First-principles data

| Crystal | Space group | System | Theory | Remark | Result |
|---|---|---|---|---|---|
| amorphous Al2O3 on an amorphous InGaZnO4 substrate | - | O atom (bonded to 1 H at 0.98 Å, 1 Ga at 1.88 Å and 1 Zn at 2.02 Å; bonded to the added H; 2.2 Å into the amorphous InGaZnO4 from the interface) at Si on Ga's site with added H (charge +2; 2.2 Å into the amorphous InGaZnO4 from the interface) in a stack | HSE06 ΔSCF | atoms' shifts narrowly missed their lab check; one small model of the interface; includes a wider rearrangement of the stack | oxygen 1s binding energy minus its average over the interior of the amorphous InGaZnO4 lacking the defect 1.81 eV |
| α-quartz SiO2 | P3221 | B on Si's site next to F on O's site, charge 0, atom: O with 1 B at 1.37 Å and 1 Si at 1.62 Å, 1.4 Å from the defect | PBEsol ΔSCF on r2SCAN geometries | such values missed their lab check | O 1s binding energy shift with respect to the pristine bulk -0.06 eV |
| monoclinic ZrO2 | - | O_{i}–O_{i} center, charge -2, atom: O with 3 Zr at 2.08 to 2.28 Å and 4 O at 2.40 to 2.62 Å, 2.4 Å from the defect | PBEsol ΔSCF on r2SCAN geometries | such values missed their lab check | oxygen 1s core-electron binding energy minus its value at the same site in the defect-free lattice -0.86 eV; O 1s core-level shift with respect to the site-averaged pristine bulk value -1.08 eV |
| (001) silicon with HfO2 over an interlayer of SiO2 | - | O atom (bonded to 2 Si at 1.59 to 1.65 Å with an angle of 136°; 2.7 Å from the defect's centre; 0.6 Å into the amorphous SiO2 from the SiO2/HfO2 interface nearest the channel's upper face) at an O vacancy (charge 0; 2.7 Å into the amorphous SiO2 from the SiO2/HfO2 interface nearest the channel's upper face) in a stack | HSE06 ΔSCF | atoms' shifts narrowly missed their lab check; one small model of the interface | ΔBE (O 1s, same atom, with defect minus without) -0.34 eV |